{"formula": "cubic aluminum arsenide", "case": "Zn_i migration, path: the lowest for long-range travel, charge +2", "xc": "DFT-r2SCAN", "remark": "not checked against measurements", "E_m(ΔV/V_0 = -1.5%, hydrostatic strain) [eV]": 0.595, "E_m(ΔV/V_0 = +1.5%, hydrostatic strain) [eV]": 0.596, "migration energy at -2% biaxial strain in the (001) plane for the most favorable orientation [eV]": 0.588, "migration energy at +2% biaxial strain in the (001) plane for the most favorable orientation [eV]": 0.583, "activation energy for migration in the most favorable orientation, uniaxially stressed along [110] to -1% strain [eV]": 0.588, "activation energy for migration in the most favorable orientation, uniaxially stressed along [110] to +1% strain [eV]": 0.589}
{"formula": "theta-alumina", "sg": "C2/m", "case": "Ni_i migration, path: the lowest for long-range travel along one line, charge +2", "xc": "DFT-r2SCAN", "remark": "a rival form or path lies close; the supercell may bias an open shell's anisotropy; not checked against measurements", "E_m(ΔV/V_0 = -1.5%, hydrostatic strain) [eV]": 0.616, "E_m(ΔV/V_0 = +1.5%, hydrostatic strain) [eV]": 0.575, "activation energy for migration under +2% biaxial strain in the (001) plane [eV]": 0.390, "diffusion barrier under uniaxial [100] loading, strain -1% [eV]": 0.632, "diffusion barrier under uniaxial [100] loading, strain +1% [eV]": 0.569}